According to DFT-HSE06, Al$_4$In$_2$P$_5$Sb (P3m1, no. 156) (+1.5% biaxial strain in the (10-10) plane, other dimensions held) has a calculated band gap of 0.94 eV.
At the HISS level, Zr8OsRu (P-1) (-1.6% uniaxial strain along [001]) shows a calculated band gap of 0.00 eV.
According to vdW-DF-C09, C4H12Br6O4Ta2 (P-1) (-4.5% biaxial strain in the (001) plane) has a calculated band gap of 2.45 eV.
At the MN12-SX level, As$_2$SSe$_2$ (C2/m, no. 12) shows a calculated band gap of 1.30 eV. Measurements on As2SSe2 (amorphous) find an optical gap of 1.94 eV.
At the HSE03 level, PtCoTi$_6$ (I4/mmm, no. 139) shows a calculated band gap of 0.00 eV.
According to r²SCAN0, C$_{12}$H$_{12}$N$_2$Te$_2$ (P$\bar{1}$, no. 2) (at 2 GPa) has a calculated band gap of 2.79 eV.
At the DFT-HSE06 level, Ag2HgSnSe4 (Pmn21) (+1% uniaxial strain along [001]) shows a calculated band gap of 0.46 eV.
At the DFT-HSE06 level, Sr$_3$PSb (Pmmn, no. 59) shows a calculated band gap of 1.39 eV.
According to DFT-HSE06, Sn$_6$CuPd (P$\bar{1}$, no. 2) has a calculated band gap of 0.00 eV.
According to DD-r²SCANH, AlNa$_2$H$_5$ (P4/mmm, no. 123) has a calculated band gap of 4.53 eV.
According to HSEsol, a 2D sheet of ScGeBiTe$_4$ has a calculated band gap of 1.23 eV.
At the EV93 level, orthorhombic strontium molybdate(IV) shows a calculated band gap of 0.00 eV.
According to DFT-HSE06, Pd3Cu3Au2 (Cmmm) (+2% biaxial strain in the (001) plane) has a calculated band gap of 0.00 eV.
According to DFT-HSE06, La$_2$PbO$_4$ (Fd$\bar{3}$m, no. 227) (on the lattice of BaLa2O4) has a calculated band gap of 3.86 eV.
According to rVV10, Sb$_2$Se$_2$Te (R$\bar{3}$m, no. 166) (remark: doubtful: the gap is so narrow that the bands may be crossed or inverted) has a calculated band gap of 0.13 eV.
According to DFT-PBEsol, Sn$_4$Ni$_8$CaSr (I422, no. 97) (+1.6% biaxial strain in the (110) plane) has a calculated band gap of 0.00 eV.